Computed values

With DFT-PBEsol, we obtain for a V_N× center in Zr₃InN₂ (No. 194) (36-atom supercell) a density of states within about 0.4 eV of the Fermi energy of 0.489 states/eV per atom.
With r2SCAN+rVV10, we obtain for a (100) slab of Rb₂MgCl₂I₂ (No. 139) (7.6 Å thick film) a specific surface energy of 0.30 J m-2.
Calculations on CuGe₂P₃ (No. 9) with DFT-r2SCAN yield a computed energy gap between occupied and unoccupied states of 0.186 eV.
Calculations on AgCuF₆ (No. 148) with DFT-PBEsol yield a VRH shear modulus G of 22.84 GPa, a Hill-averaged Young's modulus of 52.51 GPa, an elastic stiffness constant C11 of 49.90 GPa, an elastic stiffness constant C12 of -6.58 GPa, an elastic stiffness constant C13 of 24.22 GPa and an elastic stiffness constant C33 of 72.16 GPa.
With DFT-PBEsol, we obtain for a (100) slab of GaAl₂N₃ (No. 119) (6.3 Å thick film) an electron affinity of 3.62 eV.
With r2SCAN-L, we obtain for MgCd2SSe2 (P3m1) (remark: doubtful: it includes the strain energy of another functional's geometry) an E_f of -0.89 eV/atom.
With DFT-HSE06, we obtain for FePtCo₂Mn₈ (No. 6) (remark: doubtful: the cell isn't fully relaxed) a computed bandgap energy of 0.00 eV.
With DFT-PBEsol, we obtain for Sr₃RuC₄ (No. 12) a density of states within about 0.2 eV of the Fermi energy of 0.152 states/eV per atom, a VRH shear modulus G of 25.66 GPa, a Hill-averaged Young's modulus of 67.88 GPa, a polycrystalline Poisson's ratio ν (Hill average) of 0.323, a longitudinal sound speed in the polycrystalline material of 4.541 km s⁻¹ and a speed of sound (shear waves, polycrystal) of 2.324 km s⁻¹.
Calculations on a Cr_Mo center (site 1 of 3) in Ta₂Mo₃C₂N₃ (No. 156) (1/12 substitution) with HISS yield a density of states within about 0.4 eV of the Fermi energy of 0.157 states/eV per atom.
With r2SCAN+rVV10, we obtain for a (11-20) slab of Nb₂Mo₃ (No. 166) (9.0 Å thick film) a specific surface energy of 3.08 J m-2.
With DFT-PBEsol, we obtain for a V_Co× center (next to 4 Al, 4 Co and 4 W) in TiWCo₃Al₃ (No. 115) (32-atom supercell) (remark: doubtful) a density of states within about 0.4 eV of the Fermi energy of 0.939 states/eV per atom, a spin polarization ratio near the Fermi energy of 3.13 %, a total spin magnetic moment of the cell of 0.304 μB and a largest single-site spin moment (m_max) of 0.949 μB.
With DFT-PBEsol, we obtain for HgGe₂S₂ (No. 166) (remark: without LO-TO splitting) a highest optical phonon frequency at Γ of 337 1/cm.